Computed values

Formula & Space group & System & Method & Remark & Theoretical VBM–CBM gap [eV] & experiment \\
\hline
CuAu-ordered InGaSb2 & - & - & r²SCANh & - & 0.54 & Ga0.5In0.5Sb (alloy, F-43m): band gap = 0.43 eV \\
ScGa2AlN4 & P-42m & at 16 GPa & HSE06 & - & 4.39 & - \\
YSn2TaO6 & P4/mmm & at 12 GPa & PBE & - & 1.44 & - \\
YSc2In2N5 & R3m & +1.6% biaxial strain in the (0001) plane & LDA & - & 0.71 & - \\
Ge2SSe3 & C2 & -1.6% [001] uniaxial strain & HSE06@PBE & - & 2.56 & - \\
TiTa7Al2C6 & P3m1 & -1% biaxial strain in the (0001) plane & r2SCAN & - & 0.00 & - \\
Bi2Sb2S3Te3 & Cm & under biaxial strain of -2% in the (010) plane & LDA & - & 0.20 & - \\
tetragonal BaTiO3 & P4mm & - & GW (G0W0 from PBEsol) & - & 3.45 & band gap = 3.4 eV (bulk) \\
TaNbCN & P4/mmm & +4.5% [001] uniaxial strain & PBE & - & 0.00 & - \\
HfZrO4 & Pc & at 4.5 GPa & HSEsol & - & 5.33 & - \\
VSe & Cmcm & at 4 GPa & PBEsol & doubtful: the gap is so narrow that the bands may be crossed or inverted & 0.09 & - \\
Heusler VMn2Al & Fm-3m & - & PW91 & doubtful & 0.00 & - \\
Bi3SbTe6 & R3m & - & HSE06 & - & 0.65 & - \\
ZrTiSn2S8 & - & sheet, +1.5% biaxial strain in its plane & HSEsol & - & 1.65 & - \\
InVS2Se2 & Cm & +1.5% [001] uniaxial strain & PBE+D3(BJ) & - & 0.00 & - \\
Ga7AlN2Sb6 & R3m & - & r2SCAN & - & 0.00 & - \\